OH-containing amorphous SiO2 (OH/Si molar ratio 1/6, cell composition Si36O75H6), one H2O molecule, TS geometry at one supercell's bottleneck, ringed by 7 Si and 7 O atoms and centred 1.8 Å from the nearest atom of the empty host, with a closest H–O contact of 1.76 Å
functional: r2SCAN+rVV10
remark: the glass is a bond-switching model; a lower path may be missing
highest harmonic frequency from the guest-only partial Hessian: 3610 cm⁻¹
2nd largest harmonic wavenumber of the guest species with the host immobilized: 3450 cm⁻¹
3rd highest harmonic frequency of the guest (host atoms fixed): 1610 cm⁻¹
4th highest harmonic vibrational wavenumber of the guest in the rigid glass: 820 cm⁻¹
5th highest harmonic vibrational wavenumber of the guest in the rigid glass: 600 cm⁻¹
6th highest harmonic vibrational wavenumber of the guest in the rigid glass: 530 cm⁻¹

amorphous-phase Si2N2O, one H2 molecule, site of lowest insertion energy in one supercell, nearest atom of the unperturbed glass 3.18 Å from its center, tightest contact H–O 2.82 Å, thermal motion neglected
functional: r2SCAN+rVV10
remark: a learned potential made the glass
highest harmonic frequency from the guest-only partial Hessian: 4320 cm⁻¹
2nd largest harmonic wavenumber of the guest species with the host immobilized: 310 cm⁻¹
3rd highest harmonic frequency of the guest (host atoms fixed): 200 cm⁻¹
4th highest harmonic vibrational wavenumber of the guest in the rigid glass: 190 cm⁻¹
5th highest harmonic vibrational wavenumber of the guest in the rigid glass: 160 cm⁻¹

Si32P4O74 supercell representing PSG with Si/P = 8, one triplet O2 molecule, solute at rest in its lowest-energy site in one amorphous cell, centred 2.73 Å from the nearest atom of the solute-free host, minimum solute–host separation r(O–O) = 2.78 Å
functional: r2SCAN+rVV10
remark: the glass is a bond-switching model; the search can miss sites where the gas takes an electron or reacts
highest harmonic frequency from the guest-only partial Hessian: 1640 cm⁻¹
2nd largest harmonic wavenumber of the guest species with the host immobilized: 160 cm⁻¹
3rd highest harmonic frequency of the guest (host atoms fixed): 130 cm⁻¹
4th highest harmonic vibrational wavenumber of the guest in the rigid glass: 110 cm⁻¹
5th highest harmonic vibrational wavenumber of the guest in the rigid glass: 80 cm⁻¹
6th highest harmonic vibrational wavenumber of the guest in the rigid glass: 50 cm⁻¹

compacted amorphous SiO2, one H2O molecule, TS geometry at one supercell's bottleneck, ringed by 10 Si and 10 O atoms and centred 2.01 Å from the nearest atom of the empty host, with a closest H–O contact of 1.87 Å
functional: r2SCAN+rVV10
remark: the glass is a bond-switching model; a lower path may be missing
7th highest harmonic vibrational wavenumber of the guest in the rigid glass: 340 cm⁻¹
8th highest harmonic vibrational wavenumber of the guest in the rigid glass: 250 cm⁻¹

C96H54 model of a-C:H at 36 at% H, one Kr atom, at the saddle point of the hop through one cell's limiting aperture, centered 1.49 Å from the closest atom of the undeformed glass, nearest contact Kr–H 1.94 Å
functional: r2SCAN+rVV10
remark: the glass is a bond-switching model
highest harmonic frequency from the guest-only partial Hessian: 290 cm⁻¹
2nd largest harmonic wavenumber of the guest species with the host immobilized: 160 cm⁻¹

SiOCN (amorphous, 11 at% H, model formula Si40O40N18C10H14), one Kr atom, migration saddle point at a single cell's bottleneck, within a ring of 9 Si, 6 N and 3 O, nearest atom of the unperturbed glass 1.64 Å from the center, Kr–H the shortest contact at 2.42 Å
functional: r2SCAN+rVV10
remark: the glass is a bond-switching model
highest harmonic frequency from the guest-only partial Hessian: 170 cm⁻¹
2nd largest harmonic wavenumber of the guest species with the host immobilized: 120 cm⁻¹

organosilicate glass (SiCOH) with CH3/Si = 2/3 (Si27C18O45H54 model), one N2 molecule, site of lowest insertion energy in one supercell, nearest atom of the unperturbed glass 2.72 Å from its center, tightest contact N–H 2.64 Å, thermal motion neglected
functional: r2SCAN+rVV10
remark: the glass is a bond-switching model
highest harmonic frequency from the guest-only partial Hessian: 2490 cm⁻¹
2nd largest harmonic wavenumber of the guest species with the host immobilized: 130 cm⁻¹
3rd highest harmonic frequency of the guest (host atoms fixed): 110 cm⁻¹
4th highest harmonic vibrational wavenumber of the guest in the rigid glass: 100 cm⁻¹
5th highest harmonic vibrational wavenumber of the guest in the rigid glass: 80 cm⁻¹
6th highest harmonic vibrational wavenumber of the guest in the rigid glass: 70 cm⁻¹

hydrogenated amorphous silicon carbonitride (SiCN:H) with 21% H (modelled as Si46N32C26H28), one N2 molecule, at one cell's bottleneck, in a ring of 11 Si, 5 C and 6 N atoms, centred 1.77 Å from the nearest atom of the undisturbed glass, closest contact N to H 2.08 Å, at the transition state
functional: r2SCAN+rVV10
remark: the glass is a bond-switching model; for the intact gas, which may also react with the glass; the top is approximate, as no saddle converged
highest harmonic frequency from the guest-only partial Hessian: 2480 cm⁻¹
2nd largest harmonic wavenumber of the guest species with the host immobilized: 270 cm⁻¹
3rd highest harmonic frequency of the guest (host atoms fixed): 180 cm⁻¹
4th highest harmonic vibrational wavenumber of the guest in the rigid glass: 150 cm⁻¹
5th highest harmonic vibrational wavenumber of the guest in the rigid glass: 70 cm⁻¹

amorphous-phase Si3N4, one Kr atom, site of lowest insertion energy in one supercell, nearest atom of the unperturbed glass 2.64 Å from its center, tightest contact Kr–N 2.82 Å, thermal motion neglected
functional: r2SCAN+rVV10
remark: a learned potential made the glass
highest harmonic frequency from the guest-only partial Hessian: 180 cm⁻¹
2nd largest harmonic wavenumber of the guest species with the host immobilized: 140 cm⁻¹
3rd highest harmonic frequency of the guest (host atoms fixed): 130 cm⁻¹

SiBCN (amorphous, 8 at% H, model formula Si28B24N54C8H10), one H2O molecule, site of lowest insertion energy in one supercell, nearest atom of the unperturbed glass 1.9 Å from its center, tightest contact O–B 1.61 Å, thermal motion neglected
functional: r2SCAN+rVV10
remark: the glass is a bond-switching model; for the intact gas, which may also react with the glass
highest harmonic frequency from the guest-only partial Hessian: 3130 cm⁻¹
2nd largest harmonic wavenumber of the guest species with the host immobilized: 3080 cm⁻¹
3rd highest harmonic frequency of the guest (host atoms fixed): 1550 cm⁻¹
4th highest harmonic vibrational wavenumber of the guest in the rigid glass: 1090 cm⁻¹
5th highest harmonic vibrational wavenumber of the guest in the rigid glass: 1020 cm⁻¹
6th highest harmonic vibrational wavenumber of the guest in the rigid glass: 670 cm⁻¹

carbon-doped oxide (SiCOH) with one CH3 for every three Si (amorphous Si30C10O55H30 model), one H2O molecule, at the saddle point of the hop through one cell's limiting aperture, centered 1.86 Å from the closest atom of the undeformed glass, nearest contact H–O 1.91 Å
functional: r2SCAN+rVV10
remark: the glass is a bond-switching model
7th highest harmonic vibrational wavenumber of the guest in the rigid glass: 160 cm⁻¹
8th highest harmonic vibrational wavenumber of the guest in the rigid glass: 120 cm⁻¹

amorphous-phase Al3O3N, one He atom, at one cell's bottleneck, in a ring of 5 Al, 1 N and 4 O atoms, centred 0.96 Å from the nearest atom of the undisturbed glass, closest contact He to Al 2.10 Å, at the transition state
functional: r2SCAN+rVV10
remark: a learned potential made the glass; bonds of the glass change
highest harmonic frequency from the guest-only partial Hessian: 620 cm⁻¹
2nd largest harmonic wavenumber of the guest species with the host immobilized: 370 cm⁻¹

amorphous Si4O5N2, one CO molecule, at one cell's bottleneck, in a ring of 6 Si, 3 N and 3 O atoms, centred 2.05 Å from the nearest atom of the undisturbed glass, closest contact O to O 2.47 Å, at the transition state
functional: r2SCAN+rVV10
remark: a learned potential made the glass; for the intact gas, which may also react with the glass
highest harmonic frequency from the guest-only partial Hessian: 2140 cm⁻¹
2nd largest harmonic wavenumber of the guest species with the host immobilized: 300 cm⁻¹
3rd highest harmonic frequency of the guest (host atoms fixed): 290 cm⁻¹
4th highest harmonic vibrational wavenumber of the guest in the rigid glass: 260 cm⁻¹
5th highest harmonic vibrational wavenumber of the guest in the rigid glass: 250 cm⁻¹

H-free a-SiO_xC_y with 9 at.% C (cell composition Si42C10O64), one Xe atom, TS geometry at one supercell's bottleneck, ringed by 7 Si and 7 O atoms and centred 2.31 Å from the nearest atom of the empty host, with a closest Xe–O contact of 2.70 Å
functional: r2SCAN+rVV10
remark: the glass is a bond-switching model
highest harmonic frequency from the guest-only partial Hessian: 170 cm⁻¹
2nd largest harmonic wavenumber of the guest species with the host immobilized: 120 cm⁻¹

Si22C22O33H66 model of organosilicate glass (SiCOH) with a methyl-to-silicon ratio of 1, one CO2 molecule, site of lowest insertion energy in one supercell, nearest atom of the unperturbed glass 2.34 Å from its center, tightest contact O–H 2.45 Å, thermal motion neglected
functional: r2SCAN+rVV10
remark: the glass is a bond-switching model
highest harmonic frequency from the guest-only partial Hessian: 2410 cm⁻¹
2nd largest harmonic wavenumber of the guest species with the host immobilized: 1360 cm⁻¹
3rd highest harmonic frequency of the guest (host atoms fixed): 640 cm⁻¹
4th highest harmonic vibrational wavenumber of the guest in the rigid glass: 630 cm⁻¹
5th highest harmonic vibrational wavenumber of the guest in the rigid glass: 130 cm⁻¹
6th highest harmonic vibrational wavenumber of the guest in the rigid glass: 120 cm⁻¹

hydrogenated amorphous silicon carbonitride (SiCN:H) with 39% H (modelled as Si36N22C28H54), one NH3 molecule, at one cell's bottleneck, centred 1.9 Å from the nearest atom of the undisturbed glass, closest contact N to H 2.02 Å, at the transition state
functional: r2SCAN+rVV10
remark: the glass is a bond-switching model
highest harmonic frequency from the guest-only partial Hessian: 3580 cm⁻¹
2nd largest harmonic wavenumber of the guest species with the host immobilized: 3540 cm⁻¹
3rd highest harmonic frequency of the guest (host atoms fixed): 3420 cm⁻¹
4th highest harmonic vibrational wavenumber of the guest in the rigid glass: 1650 cm⁻¹
5th highest harmonic vibrational wavenumber of the guest in the rigid glass: 1630 cm⁻¹
6th highest harmonic vibrational wavenumber of the guest in the rigid glass: 1100 cm⁻¹